[r2SCAN meta-GGA] SrLaCu2AmO6 (I4mm, #107): volume = 13.2 Å3/atom
[r²SCAN+rVV10] BaMgCdBr6 (P-31c, #163): electron mass m* in the basal (ab) plane = 0.44 m0, electron effective mass me* along the c direction = 0.54 m0
[r2SCAN meta-GGA] MgZnMo2N4 (P-3m1): effective mass of holes in the a–b plane = 0.60 m0, m*h,∥c = 0.94 m0
[r²SCAN+U+rVV10] Rb3KMn2Cl8 (P-3m1, #164): energy offset ΔE to the next same-spin valence band = 0.00 eV
[r2SCAN meta-GGA] Sr2Mg2Pt (C2/c, #15): Pt 5d orbital occupancy per atom = 9.5, DOS-weighted average of E − EF over occupied Pt 5d states = -3.07 eV
[r2SCAN meta-GGA] Cm(CO3)2 (Cc, #9): E_f = -1.95 eV atom⁻¹
[r²SCAN+U] AlCrUO6 (P-31c, #163): average Al Bader charge = 2.59 e, average Cr Bader charge = 1.91 e, average U Bader charge = 3.11 e, average O Bader charge = -1.27 e
[r2SCAN meta-GGA] La4PtAg2In (R-3m, #166): real part of the relative permittivity at 633 nm = -1.3, imaginary dielectric function ε2(633 nm) = 18
[r2SCAN meta-GGA] HfTi3Bi2As2 (P3m1, #156): wavelength at the reflectance minimum = 610 nm, dip reflectivity R_dip = 47 %
[r2SCAN meta-GGA] Sr3PtIn3Ge2 (P-62m): ⟨V_Bader⟩(Sr) = 19.2 Å3, ⟨V_Bader⟩(Pt) = 29.7 Å3, ⟨V_Bader⟩(In) = 25.2 Å3, ⟨V_Bader⟩(Ge) = 32.4 Å3
[r2SCAN meta-GGA] Ca4GeP (P4/mmm): ⟨V_Bader⟩(Ca) = 16.6 Å3, ⟨V_Bader⟩(Ge) = 56.6 Å3, ⟨V_Bader⟩(P) = 47.5 Å3
[r2SCAN meta-GGA] Hf4AuZnN2 (P-6m2, #187): principal component of the electric field gradient at the zinc site = -11.8 ×10²¹ V/m², asymmetry parameter of the electric field gradient at Zn = 0.00, Zn NQCC (absolute value) = 34.9 MHz, Zn NQR frequency ν_NQR (highest line) = 10.5 MHz, principal component of the electric field gradient at the nitrogen site = -0.48 ×10²¹ V/m², asymmetry parameter of the electric field gradient at N = 0.00